MgMnC2O6 in R-3, -1% biaxial strain in the (10-10) plane by r²SCAN → maximum local spin moment 4.438 μ_B, strain energy 1.265 meV atom⁻¹, ⟨σ_∥⟩ (tension positive) -2.109 GPa
MnBaPF in P4/nmm, No. 129 by HSE → maximum local spin moment 4.507 μ_B